{"compound": "hafnium carbide (HfC)", "space_group": "Fm-3m, cubic", "system": "Ru diffusing by the vacancy mechanism, substitutional on the C site, paired with V_C", "method": "PBEsol on r2SCAN geometries", "remark": "not checked against measurements", "vacancy–solute binding energy, positive for attraction [eV]": 0.57}
{"compound": "metal-insulator-metal stack (amorphous Al2O3, TaN(001) electrodes)", "system": "Al atom (bonded to 3 O at 1.85 to 1.90 Å and 1 Ta at 2.71 Å; 2.4 Å into the amorphous Al2O3 from the electrode's outer plane) in a stack", "method": "LAK ΔSCF on r2SCAN geometries", "remark": "atoms' shifts narrowly missed their lab check; one small model of the interface; the stack has a lower, rebuilt form; the oxide's binding energies are probably too high", "Al 2p XPS peak position in binding energy (EF = 0, calibrated to one measured peak) [eV]": 74.82}
{"compound": "baddeleyite-type hafnia", "system": "W_i defect, spin state with total moment 1 μB for defect charge -1 and 0 μB for defect charge -2", "method": "r2SCAN meta-GGA", "mass-weighted displacement ΔQ between charge states -1 and -2 [amu^½ Å]": 5.82, "maximum atomic displacement between charge states -1 and -2 [Å]": 0.31}
{"compound": "wurtzite GaN", "space_group": "P63mc", "system": "Cd on Ga's site next to interstitial Ga, charge +1, spin 1/2, about Cs symmetry, nucleus: N with 4 Ga at 1.94 to 1.95 Å, 5.01 Å from the atom with the most spin, mean of 2 alike", "method": "DD-PBE0 on HSE06 geometries", "remark": "this charge is never the stable one", "isotropic part of the nitrogen-14 hyperfine tensor [MHz]": 4.44, "axial part b of the ¹⁴N hyperfine interaction (A∥ = a_iso + 2b) [MHz]": 0.42, "¹⁴N nuclear quadrupole coupling constant [MHz]": 0.22, "N↑ − N↓ in the atom's Voronoi cell [electrons]": 0.009}
{"compound": "zero-bias MIM junction of FE ZrO2(111) (Pca2_1) with Ru(0001) on both sides", "system": "6 cation planes thick, hcp Ru strained to fit the film, abrupt single-domain model, polarization counted from cubic fluorite, with 1/2 N added for each outermost cation at its top interface, polarized away from the top interface", "method": "RPBE on r2SCAN+rVV10 geometries", "remark": "not checked against measurements", "change in conduction band offset at the top electrode relative to the stoichiometric interface [eV]": 0.25}
{"compound": "HCl + AlCl2(AsH2)(H2O) → AsH3 + AlCl3(H2O) (in water)", "system": "pure water as a continuum only, non-dissociated solutes at 1 mol/L", "method": "PBE0-D3(BJ)/SMD//B3LYP-D4", "remark": "checked against only a few measurements", "reaction free energy at 25 °C [kJ mol⁻¹]": -98.3}
{"compound": "amorphous Ga-Zn-O with Ga:Zn = 1:2", "system": "O atom (bonded to 1 Ga and 2 Zn; to 2 Ga and 1 Zn without the defect; 3.77 Å from the defect) at interstitial H (charge -1; as a hydroxyl; nearest metals Zn at 2.2 Å, Zn at 2.4 Å, Zn at 2.5 Å, Zn at 2.6 Å and Zn at 2.7 Å)", "method": "r2SCAN meta-GGA", "remark": "such values missed their lab check; a learned potential made the glass; metals trap two of the electrons, and in HSE06 such forms are almost never as stable as charge +1; includes a lasting rearrangement of the glass; the sign means little, as η is near 1", "nuclear quadrupole coupling constant C_Q of ¹⁷O [MHz]": -4.71, "η (EFG)": 0.91}
{"compound": "protonolysis reaction SiH2I2(g) + HBr(g) → SiHBrI2(g) + H2(g)", "method": "transition-state theory with Eckart tunneling on PBE0-D3(BJ)//ωB97X-D3(BJ)", "remark": "the same calculation in ωB97M-V missed its lab check on rates", "log10(k∞/cm³ molecule⁻¹ s⁻¹) at 100 °C": -31.7, "log10(k∞/cm³ molecule⁻¹ s⁻¹) at 200 °C": -27.7, "log10(k∞/cm³ molecule⁻¹ s⁻¹) at 300 °C": -25.1, "log10(k∞/cm³ molecule⁻¹ s⁻¹) at 400 °C": -23.2}
{"compound": "amorphous oxide with a metal composition of In:Ga:Zn = 3:1:1", "system": "O atom (neighbours In at 2.12 Å (which has 4 O), In at 2.13 Å (4 O), In at 2.28 Å (6 O), In at 2.40 Å (6 O); 2.31 Å from the defect) at an O vacancy (charge +2; the missing O was bonded to 2 In and 2 Zn; nearest metals Zn at 2.1 Å, In at 2.2 Å, In at 2.4 Å, Zn at 3.1 Å and In at 3.8 Å)", "method": "HSE06 ΔSCF on r2SCAN geometries", "remark": "not checked against measurements; a learned potential made the glass; without the cell's charged background, about 0.2 eV higher per unit of positive charge", "oxygen 1s core-level binding energy minus its mean value in the film without defects [eV]": 0.90}
{"compound": "Hf-site In near the a-HfO2/a-In2O3 interface", "system": "site in the amorphous HfO2 film, 0.4 Å off interface 1, CN = 6 (O)", "method": "HISS", "remark": "one site in one model; involves a charge at which the stack's own anions bond to each other; not converged with the cell's size; the same calculation in HSE06 missed its lab check", "defect level (+1/-1) above EV of a-In2O3 [eV]": 2.01}
{"compound": "CaF2 (111)", "system": "reaction Ca* + 2 F* + SiI4(g) → Ca vacancy + CaFI(g) + SiFI3(g) at a top Ca atom (originally bonded to 7 F), lateral cell area of 1.52 nm²", "method": "RPBE//r2SCAN+rVV10", "remark": "r2SCAN+rVV10 missed its lab check on which materials etch", "overall reaction energy per atom removed [eV]": 3.97}
{"compound": "α-quartz SiO2(0001) with a geminal silanol density of 9.7 nm⁻²", "system": "one impact of a neutral 25 eV Ar atom, incident along the normal, aimed at a point 0.1 Å from the highest Si atom, on a line that passes 1.36 Å from O at the top and 1.42 Å from O 0.2 Å below the top, slab at 0 K, at the moment of the greatest force on the projectile", "method": "RPBE on r2SCAN geometries", "remark": "not checked against measurements; one trajectory, not a mean", "potential energy change ΔE_pot from the resting slab and far-off projectile [eV]": 11.54}
{"compound": "amorphous In-Ga-O with In:Ga = 1:5", "system": "Ga atom (bonded to 5 O at 1.84 to 2.05 Å), pristine, quenched model 3", "method": "LAK on r2SCAN geometries", "remark": "such values missed their lab check; a learned potential made the glass", "⁷¹Ga C_Q [MHz]": -19.7}
{"compound": "the gas-phase protolysis RuHF4 + H2 → RuH2F3 + HF", "method": "PBE0-D3(BJ)//ωB97X-D3(BJ)", "remark": "the same calculation in ωB97M-V missed its lab check on activation energies; a lower saddle may exist; one step's saddle wasn't found in DFT", "ΔH≠ at T = 298 K, quartet spin surface, step 1 of 2, relative to separated reactants [kJ mol⁻¹]": 144.8}
{"compound": "Pd2Si", "space_group": "P-62m", "system": "Li migration by the vacancy mechanism, on Pd's site, paired with a vacancy of Pd", "method": "optB86b-vdW on r2SCAN geometries", "remark": "not checked against measurements; the whole cell distorts, so it may depend on the cell's size; activation energies built on it missed their lab check", "migration barrier within the (001) plane [eV]": 1.31, "upper-bound activation energy for migration in three dimensions [eV]": 1.41, "highest transition-state energy among the impurity hops, referenced to the ground-state impurity–vacancy complex [eV]": 0.81}
{"compound": "BP (F-43m) at 6.25% S occupancy of the P site (2.7×10²¹ S atoms per cm³)", "system": "neutral dopants on a regular lattice, r2SCAN cell of the dopant-free crystal, SOC off", "method": "HSE06 on r2SCAN geometries", "remark": "not checked against measurements", "free-electron count per dopant": 1, "calculated band gap Eg of the undoped host [eV]": 1.962}
{"compound": "a free-standing (11-20) film of 10 cation layers cut from wurtzite (P63mc) ZnO", "system": "with 1 × (O replaced by 2 Cl) on each face per 29 Å² cell", "method": "r2SCAN+rVV10", "remark": "not checked against measurements", "surface energy γ (mean of both faces, relative to the crystal and free HCl and H2O at 0 K) [J m⁻²]": 0.20, "energy relative to the bulk wurtzite (P63mc) phase and free HCl and H2O at 0 K [meV per cation]": 36.6, "formation energy of the Cl-substituted slab from the clean slab and HCl with loss of H2O, per O replaced by 2 Cl (negative if favourable) [eV]": -2.085, "absolute electrostatic potential energy difference between the vacuum regions on either side of the slab [eV]": 0.01, "ionization potential change ΔI compared with the bare slab (bulk valence band top to vacuum level, both faces averaged) [eV]": 0.28}
{"compound": "the aqueous reaction HF + SiF(OH)(GeH3)2 → SiF2(OH)(GeH3) + GeH4", "system": "undissociated molecules at 1 mol/L in pure water, no explicit solvent", "method": "DLPNO-CCSD(T)/CBS//B3LYP-D4 plus ωB97M-V/SMD solvation", "remark": "checked against only a few measurements; the continuum hydrates HF too weakly", "reaction free energy at 25 °C [kJ mol⁻¹]": -139.1}
{"compound": "amorphous In-Zn-O with In:Zn = 1:2", "system": "O atom (bonded to 2 In and 2 Zn at 2.04 to 2.13 Å), pristine, quenched model 5", "method": "r2SCAN with semicore states", "remark": "such values missed their lab check; a learned potential made the glass", "nuclear quadrupole coupling constant C_Q of ¹⁷O [MHz]": -1.64}
{"compound": "IrO(CH2CHCHCH2) adsorbate on Ir(100)", "method": "rev-vdW-DF2", "remark": "some starts fell apart, so it may be short-lived", "net charge of the adsorbed species by Bader analysis [e]": -0.51, "ΔΦ upon adsorption (1 adsorbate per 1.19 nm²) [eV]": -0.74, "highest harmonic vibrational frequency of the adsorbate [cm-1]": 3015}
{"compound": "fluorinated (111) surface of bixbyite Y2O3 (9.3 F per nm²)", "system": "etch step *YF3 + *O + HF(g) + H2O(g) → *YF3-F + *O-H + H2O(g) (HF splitting its H-F bond over YF3 and O, with H2O as the proton's relay), periodic slab with a lateral area of 1.94 nm²", "method": "r2SCAN+rVV10", "remark": "the surface has many forms, and lower ones may exist", "vibrational zero-point correction to ΔE‡ with respect to the pre-reaction adsorption complex [eV]": -0.11, "change in zero-point energy from the separated reactants to the transition state [eV]": 0.08, "zero-point correction ΔE_ZPE to the adsorption energy of the co-adsorbed reactant pair [eV]": 0.19, "ZPE(separated products) − ZPE(separated reactants) [eV]": 0.10}
{"compound": "SiH3SiH2SiH2 adsorbed on Si-terminated TaSi2(10-12) precovered with 15.7 F per nm²", "system": "1.53 nm² cell", "method": "rev-vdW-DF2", "remark": "the surface itself rearranges; the layer rearranges into a lower form than its reference; the layer has a lower arrangement that the search missed; the search may have missed a lower arrangement of the layer; may include a further rebuilding of the surface", "net charge of the adsorbed species by Bader analysis [e]": 0.30, "ΔΦ_ads [eV]": -0.44, "highest harmonic vibrational frequency of the adsorbate [cm-1]": 2187}
{"compound": "amorphous oxide with a metal composition of In:Ga:Zn = 1:3:2", "system": "O atom (bonded to 2 Ga and 1 Zn; 3.69 Å from the defect) at an O vacancy (charge +2; the missing O was bonded to 1 In, 2 Ga and 1 Zn; nearest metals In at 2.0 Å, Ga at 2.3 Å, Zn at 2.4 Å, Ga at 2.4 Å and In at 2.7 Å)", "method": "r2SCAN meta-GGA", "remark": "such values missed their lab check; a learned potential made the glass; includes a lasting rearrangement of the glass", "nuclear quadrupole coupling constant C_Q of ¹⁷O [MHz]": -4.70, "η (EFG)": 0.56}
{"compound": "Ge(100)-(2×1) whose dimer atoms each bear one H, after 0.8 O per nm² have adsorbed", "system": "lateral cell area of 1.28 nm²", "method": "r2SCAN+rVV10", "initial-state mean Bader charge of the surface germanium atoms that go on to bond 1 added O [e]": 0.31, "post-modification mean Bader charge of surface Ge bound to 1 added O [e]": 0.65, "average initial length of the Ge–Ge back bonds left unbroken by the modification, for surface Ge atoms that bond to 1 added O [Å]": 2.463, "mean Ge–Ge back-bond length after modification, intact back bonds of surface Ge bonded to 1 added O [Å]": 2.471}